| Crystal | Space group | Case | Method | Result |
|---|---|---|---|---|
| SrAg₉Ga₂ | I4₁/amd, tetragonal | Sᵢ defect | r2SCAN | S–host binding energy for a single guest atom 0.63 eV; relaxation volume of one S interstitial 20.7 Å3; change in total magnetic moment of the cell on adding one S atom 0.00 Bohr magnetons |
| V₇Al₄₅ | C2/m, monoclinic | - | r2SCAN | E_form -0.2 eV/atom |
| nitronium tetranitratoaurate (Au(NO₂)(NO₃)₄) | P2₁/c, monoclinic | (11-1) face | r2SCAN+rVV10 | surface energy σ 0.2 J/m² |
| Cu2GaSe3 | Cc | - | r2SCAN+rVV10 | E_form -0.4 eV/atom |